DFT results

Compound & Symmetry & Case & Method & Remark & Result & expt. \\
\hline
orthorhombic BaSrTiSnO$_{6}$ & Pmmm, No. 47 & - & MACE-MPA-0 (machine-learned potential) & - & enthalpy of formation -2.78 eV per atom & - \\
B20 AuBe & - & neutral vacant beryllium site, 32 atoms per supercell & DFT-PBEsol & doubtful: the average over energy may be far from the value at the Fermi level itself, and can even change the other way & average DOS within approximately ±0.4 eV of the Fermi level 0.274 states/eV per atom & - \\
BaAg2SnS4 & I222 & (010) surface, 3.6 Å film & DFT (r2SCAN) & - & average nearest-neighbor distance 2.481 Å; z$_{max}$ − z$_{min}$ of the slab's atomic positions 2.497 Å; shortest interatomic contact 2.375 Å & - \\
(11$\bar{2}$0) rhombohedral ordered In$_{0.4}$Ga$_{0.6}$As surface & R3m, No. 160 & 4.1 Å slab & DFT-PBE & - & EA 3.64 eV & - \\
orthorhombic ordered CdS$_{0.2}$Se$_{0.8}$ & Imm2, No. 44 & neutral antisite sulfur on the selenium sublattice (site 2 of 2), 30 atoms per supercell & r2SCAN+D3(BJ)-ATM & - & calculated largest spacing between adjacent energy levels near the Fermi level 1.106 eV; calculated HOMO-LUMO gap 1.106 eV & - \\
cubic CsRbPtCl$_{6}$ & F$\bar{4}$3m, No. 216 & - & DFT (r2SCAN) & - & CBM effective mass 0.83 mₑ & - \\
trigonal HgSnSe$_{3}$ & P3m1, No. 156 & two-dimensional crystal, layer count 3 & PBEsol+D3 & doubtful & workfunction 5.93 eV & - \\
Ca3La3Pb2 & R-3m & neutral Ca-on-La antisite, 32-atom cell, from the pure elements & DFT-PBEsol & - & energy of formation 0.18 eV & - \\
trigonal Al$_{3}$PAsSb & P3m1, No. 156 & - & TPSS & - & calculated largest spacing between adjacent energy levels near the Fermi level 0.554 eV; calculated HOMO-LUMO gap 0.554 eV & - \\
trigonal Mg$_{2}$ZnO$_{3}$ & P$\bar{3}$m1, No. 164 & - & DFT-PBEsol & - & lattice parameter a 2.997 Å; c lattice constant 7.307 Å; ρ 4.733 g/cc; average nearest-neighbor distance 2.107 Å; shortest interatomic contact 2.098 Å & - \\
Fe2NiNO & I4mm & (110) surface, 4.0 Å film & DFT (LDA) & - & average DOS within approximately ±0.2 eV of the Fermi level 0.907 states/eV per atom; near-E$_{F}$ spin polarization -58.27 %; highest spin moment of any atom 3.320 μB & - \\
SrSi2 & P-3m1 & - & DFT-PBEsol & - & elastic stiffness constant C$_{13}$ 34.01 GPa; elastic stiffness constant C$_{33}$ 68.88 GPa; elastic stiffness constant C$_{44}$ 46.58 GPa; Poisson's ratio from the Hill-averaged bulk and shear moduli 0.253; polycrystalline longitudinal elastic wave velocity v$_{l}$ 5.518 km/s; S-wave velocity of the polycrystalline material 3.173 km/s & - \\
orthorhombic SnGeTiSiO$_{8}$ & Imm2, No. 44 & nitrogen-for-oxygen substitution (next to 1 Ge, 1 Si and 1 Ti), site fraction 1/24 & MACE-MPA-0 (machine-learned potential) & - & substitution energy 4.40 eV & - \\
(100) orthorhombic HfPtGe$_{2}$ surface & Pmn2$_{1}$, No. 31 & 5.7 Å slab & AM05 & - & workfunction 4.23 eV & - \\
NbV & Cmmm & - & DFT-PBE & - & lattice parameter a 3.206 Å; lattice parameter b 4.633 Å; c lattice constant 4.284 Å; ρ 7.507 g/cc; average nearest-neighbor distance 2.676 Å; shortest interatomic contact 2.676 Å & - \\
W2CoPtP2 & Pmn21 & (100) surface, 5.9 Å film & DFT-PBE & - & average DOS within approximately ±0.2 eV of the Fermi level 0.857 states/eV per atom & - \\
(001) rock salt hafnium carbide surface & - & 13.9 Å slab & RPBE & - & workfunction 3.71 eV & HfC (Fm-3m): work function = 3.4 eV \\
(111) L12 PtNi$_{3}$ surface & Pm$\bar{3}$m, No. 221 & 8.3 Å slab & DFT-PBEsol & - & average nearest-neighbor distance 2.505 Å; z$_{max}$ − z$_{min}$ of the slab's atomic positions 6.252 Å; shortest interatomic contact 2.487 Å & - \\
rock salt barium selenide & - & neutral vacant barium site, Se-rich environment, 32 atoms per supercell & DFT-PBEsol & - & energy of formation 2.76 eV & - \\
(001) orthorhombic CaBi$_{2}$ surface & Cmcm, No. 63 & 6.8 Å slab & DFT-PBEsol & - & workfunction 3.95 eV & - \\
Ge5Si7 & P1 & Ga substituting for Ge (site 5 of 5), 1 in 10 & PET-MAD-S 1.6 (machine-learned potential) & - & substitution energy 0.14 eV & - \\
(11$\bar{2}$0) trigonal Zn$_{3}$SeTe$_{2}$ surface & P3m1, No. 156 & 4.3 Å slab & DFT (r2SCAN) & - & EA 2.87 eV & - \\
tetragonal Si$_{5}$C$_{3}$Ge$_{2}$ & I$\bar{4}$m2, No. 119 & indium-for-silicon substitution (site 3 of 3), 10% In substitution & DFT (r2SCAN) & - & c lattice constant 25.46 Å; mean dopant–neighbour distance over the 2 closest atoms 2.237 Å; ΔV$_{atom}$/V$_{atom}$ 3.028 % & - \\
trigonal CdGeI$_{6}$ & P312, No. 149 & two-dimensional crystal, 1 monolayer & PBE+D3(BJ) & - & cleaving energy 0.20 J m⁻² & - \\
tetragonal Rb$_{2}$CdI$_{4}$ & I4/mmm, No. 139 & - & PET-MAD-S 1.6 (machine-learned potential) & - & enthalpy of formation -1.41 eV per atom & - \\
(001) orthorhombic HfZr$_{2}$N$_{3}$ surface & Immm, No. 71 & 14.6 Å slab & DFT-PBE & - & surface energy per unit area 2.50 J m⁻² & - \\
orthorhombic copper(I) sulfide (Cu$_{2}$S) & Cmcm, No. 63 & phosphorus-for-sulfur substitution, site fraction 1/8 & r2SCAN+SOC & - & substitution energy 0.74 eV & - \\
trigonal TaMoSSe$_{3}$ & P3m1, No. 156 & neutral vacant selenium site (site 2 of 3), 24 atoms per supercell & rev-vdW-DF2 & doubtful & average DOS within approximately ±0.4 eV of the Fermi level 0.516 states/eV per atom & - \\
Ni3In2S2 & R-3m & neutral Ni vacancy, 28-atom cell & DFT-PBE & - & largest atomic shift in the host crystal 0.309 Å & - \\
orthorhombic strontium chloride (SrCl$_{2}$) & Pnnm, No. 58 & (010) face, 16.6 Å slab & r2SCAN+D3(BJ) & - & EA 2.12 eV & - \\
InGaSe2 & P-3m1 & sheet, 1 layer & DFT (LDA) & - & enthalpy of formation -0.45 eV per atom & - \\
RuIr & - & (0001)-oriented slab, t$_{film}$ ≈ 9 Å, surface ∥ parent {0001}_hex, Ag replacing the outermost Ir & DFT-PBEsol & doubtful: the average over energy may be far from the value at the Fermi level itself, and can even change the other way & average DOS within approximately ±0.2 eV of the Fermi level 0.883 states/eV per atom & - \\